Crystal & Case & Method & Remark & Principal component of A(¹⁷⁷Hf) with the smallest absolute value [MHz] & Principal component of A(¹⁷⁷Hf) with the second-largest magnitude [MHz] & ¹⁷⁷Hf HFC principal value A$_{ii}$ (greatest in magnitude) [MHz] \\
\hline
ferroelectric orthorhombic hafnia & tantalum–zirconium defect pair (Ta$_{\mathrm{Hf}}$–Zr$_{\mathrm{Hf}}$), charge 0, spin 1/2, about C1 symmetry, nucleus: Hf with 7 O at 2.04 to 2.26 Å, 3.38 Å from the atom with the most spin & HSE06 & hardly checked against measurements for such a metal; the electron may be partly the host's own; the isotropic part lacks core polarization & 12.4 & 13.3 & 13.7 \\